Calculated properties

Formula, Space group, Case, experimental value, Functional, Result
barium zirconium titanium oxide (Ba2ZrTiO6), Fm-3m, -, -, DFT (LDA), frequency of the lowest Γ-point optical mode (negative values denote imaginary frequencies) 124.0 cm^-1; average high-frequency dielectric constant 5.687; mean long-wavelength refractive index 2.385; signed birefringence (nε − nω) 0.000
Ge1 O4 Si1, P-42_1m, -, -, DFT-PBE, frequency of the lowest Γ-point optical mode (negative values denote imaginary frequencies) 189.7 cm^-1; average high-frequency dielectric constant 3.944; mean long-wavelength refractive index 1.986; signed birefringence (nε − nω) 0.070
tungsten molybdenum oxide (WMoO6), Cmm2, -, -, PET-OMAD-S (machine-learned potential), frequency of the lowest Γ-point optical mode (negative values denote imaginary frequencies) -55.61 cm^-1
Ru-Ni-Cu compound RuNi2Cu2, I4/mmm, -, -, PET-OMat-S (machine-learned potential), frequency of the lowest Γ-point optical mode (negative values denote imaginary frequencies) 92.49 cm^-1
SrAl2Si2, P-3m1, +2% uniaxial strain along [0001], -, CHGNet 0.3.0 (machine-learned potential), frequency of the lowest Γ-point optical mode (negative values denote imaginary frequencies) 67.65 cm^-1
Al1 C2 Pb1 Y6, P4/mmm, -, -, PET-OMAD-S (machine-learned potential), frequency of the lowest Γ-point optical mode (negative values denote imaginary frequencies) 73.72 cm^-1
CoNi4Si10, I4/m, -, -, DFT (LDA), frequency of the lowest Γ-point optical mode (negative values denote imaginary frequencies) 186.0 cm^-1
indium aluminum nitride (InAl3N4), P3m1, constrained to the InGa3N4 lattice, -, PET-MAD-S 1.6 (machine-learned potential), frequency of the lowest Γ-point optical mode (negative values denote imaginary frequencies) 103.0 cm^-1
Ni-Pt-Ag-Co compound NiPtAg2Co4, P4/mmm, -, -, PET-OMat-S (machine-learned potential), frequency of the lowest Γ-point optical mode (negative values denote imaginary frequencies) -98.36 cm^-1
Ta-Ag compound Ta3Ag, Pm-3m, -, -, DFT-r2SCAN, frequency of the lowest Γ-point optical mode (negative values denote imaginary frequencies) 117.8 cm^-1
Pb3CdS2Te2, P4/mmm, -, -, MACE-MPA-0 (machine-learned potential), frequency of the lowest Γ-point optical mode (negative values denote imaginary frequencies) -95.94 cm^-1
gallium scandium indium nitride (GaScInN3), P3m1, -, -, SevenNet-l3i5 (machine-learned potential), frequency of the lowest Γ-point optical mode (negative values denote imaginary frequencies) 55.31 cm^-1
AsSbSeTe2, -, "sheet, +1.5% biaxial strain in its plane", -, DFT-PBE, frequency of the lowest Γ-point optical mode (negative values denote imaginary frequencies) 42.49 cm^-1
Ag-Zn-Sn compound Ag6ZnSn, Pmm2, -, -, PET-OMAD-S (machine-learned potential), frequency of the lowest Γ-point optical mode (negative values denote imaginary frequencies) 59.94 cm^-1
tin lead oxide (SnPbO2), P4mm, (001) in-plane biaxial strain of -4.5%, -, PBE+D3(BJ), frequency of the lowest Γ-point optical mode (negative values denote imaginary frequencies) 101.4 cm^-1
Ru-Co compound RuCo, Pm, -, -, SevenNet-l3i5 (machine-learned potential), frequency of the lowest Γ-point optical mode (negative values denote imaginary frequencies) 50.97 cm^-1
hcp Ir, -, -, -, DFT-PBEsol, frequency of the lowest Γ-point optical mode (negative values denote imaginary frequencies) 125.7 cm^-1
cobalt zirconium silicide (Co2ZrSi2), I4/mmm, uniaxial strain ∥ [110]: -1.5%, -, DFT-PBEsol, frequency of the lowest Γ-point optical mode (negative values denote imaginary frequencies) 172.8 cm^-1
Au-Pt-Cd-Pb compound AuPtCd2Pb2, F222, -, -, AM05, frequency of the lowest Γ-point optical mode (negative values denote imaginary frequencies) 38.70 cm^-1
Al1 As3 B5 N3, C2, -, -, PET-OMat-S+D3(BJ) (machine-learned potential), frequency of the lowest Γ-point optical mode (negative values denote imaginary frequencies) 41.44 cm^-1
gamma-MoC, P-6m2, -, -, DFT-PBE, frequency of the lowest Γ-point optical mode (negative values denote imaginary frequencies) 516.5 cm^-1
silver copper selenide (AgCuSe), Cmcm, -, -, DFT-r2SCAN, frequency of the lowest Γ-point optical mode (negative values denote imaginary frequencies) 27.28 cm^-1
rock-salt LiBr, Fm-3m, +5.4% shear strain between [001] and [110], "unstrained LiBr (Fm-3m): electronic permittivity 3.17; unstrained LiBr (cubic, Fm-3m): refractive index 1.783 (single crystal, at 589 nm, 298 K)", DFT-PBE, frequency of the lowest Γ-point optical mode (negative values denote imaginary frequencies) 137.1 cm^-1; average high-frequency dielectric constant 3.418; mean long-wavelength refractive index 1.849
NbW3Se8, P-6m2, +1% biaxial strain in the (0001) plane, -, rVV10, frequency of the lowest Γ-point optical mode (negative values denote imaginary frequencies) 13.71 cm^-1